DFT results

crystal & symmetry & system & method & remark & result & observed \\
\hline
Ga₇AlP₂As₆ & R3m & Ge replacing Ga (Ge_Ga) (site 6 of 7), 1 out of 21 & PBEsol+D3(BJ) & doubtful & net spin moment of the cell 0.000 μB; largest spin moment on one atom 0.000 μB & - \\
MnAl & P4/mmm & Bi substituting for Mn, 12.5% Bi & PBEsol+DMFT & - & largest lasting moment of a d shell in the paramagnet 2.546 μB; largest instantaneous moment of a d shell 2.941 μB & - \\
Pt4Ag & C2/m & (110) surface, 7.8 Å film & TM & - & density of states within about 0.2 eV of the Fermi level 1.527 states/eV per atom & - \\
MgH2OCl2 & Pnma & (001) surface, 5.6 Å film & PBEsol+D3(BJ) & doubtful: it includes the strain energy of another functional's geometry & surface energy 0.6 J/m2 & - \\
RhTeBr & P21/m & sheet, 1 layer & r2SCAN+rVV10 & - & electron affinity 5.4 eV & - \\
CdZn₂S₂Se & Cm & - & r2SCAN meta-GGA & - & lattice constant a 6.895 Å; lattice constant b 3.981 Å; lattice constant c 19.81 Å & - \\
VPt₇Ge₂ & I4/mmm & Ti replacing vanadium (Ti_V), 1 out of 5 & r2SCAN meta-GGA & - & substitution energy -1.7 eV & - \\
ScNi₂Al₃ & P6₃/mmc & Zn replacing Ni (Zn_Ni), 1 out of 16 & AM05 & - & density of states within about 0.4 eV of the Fermi level 0.436 states/eV per atom & - \\
orthorhombic calcium titanium oxide & - & Ta replacing Ti (Ta_Ti), 1 out of 8 & r2SCAN meta-GGA & doubtful & net spin moment of the cell 0.422 μB; largest spin moment on one atom 0.066 μB & - \\
(110) Sc₅FeZn₄ surface & P4/mmm & 4.6-Å-thick slab & r2SCAN meta-GGA & - & work function 3.4 eV & - \\
lutetium orthosilicate & P2₁/c & Cu replacing Si (Cu_Si), 1 out of 4 & r2SCAN+rVV10 & - & substitution energy 9.8 eV & - \\
FeIrO₄ & I4₁md & Mn replacing Fe (Mn_Fe), 1 out of 4 & r2SCAN meta-GGA & - & spin polarisation near the Fermi level 10.25 %; largest spin moment on one atom 3.780 μB & - \\
W2Mo3S10 & Cm & sheet, 2 layers & r2SCAN+D3(BJ) & doubtful & electron affinity 4.3 eV & - \\
MgZn₃Cd₆S₂Te₈ & P1 & - & HSE06 hybrid DFT & doubtful: it includes the strain energy of another functional's geometry & energy of mixing from Mg2Cd3STe4 and Zn2Cd3STe4 in the Imm2 structure 0.924 meV/atom & - \\
(111) niobium metal surface & Fd-3m & 11.0-Å-thick slab & r2SCAN+SOC & - & surface energy 2.5 J/m2 & Nb (Im-3m): mean surface energy 2.1 J/m² (high temperature, printed temperature unit doubtful) \\
La2Au2Al & P4/mbm & (100) surface, 11.8 Å film & r2SCAN meta-GGA & - & surface energy 1.1 J/m2 & - \\
YSb₄Te₇ & P-3m1 & - & rVV10 & - & density of states within about 0.4 eV of the Fermi level 0.430 states/eV per atom & - \\
(010) SrAu₃Sn₃ surface & Pmmn & 11.2-Å-thick slab & r2SCAN meta-GGA & - & mean distance to the nearest neighbour 2.833 Å; distance between the film's outermost nuclei 10.65 Å; shortest distance between two atoms 2.675 Å & - \\
Zr2InAl & I-4m2 & - & DFT (PBEsol) & - & lowest optical phonon at the zone centre (negative if imaginary) 102.7 cm⁻¹ & - \\
PoSe₃ & Im-3m & - & r2SCAN meta-GGA & - & bulk modulus 68 GPa & - \\
(101) BaY₂O₂ surface & I4/mmm & 7.7-Å-thick slab & r2SCAN meta-GGA & - & work function 2.5 eV & - \\
VPd & Pnma & - & vdW-DF3-opt2 & - & formation energy -0.2 eV/atom & - \\
ZrTi₂Sn₂Se₁₀ & - & neutral Sn vacancy defect (Vac_Sn) in a sheet, periodic cell with 30 atoms & HSE06 hybrid DFT & doubtful: a missing or small moment may come from starting with too little spin, or none & calculated widest gap near the Fermi level 0.727 eV; calculated gap between filled and empty levels 0.000 eV & - \\
In₂Al₄As₃Sb₃ & P3m1 & neutral Sb-on-In antisite (Sb_In) (next to 4 As), 48-atom supercell, elemental reference states & DFT (PBEsol) & doubtful & formation energy 1.7 eV & - \\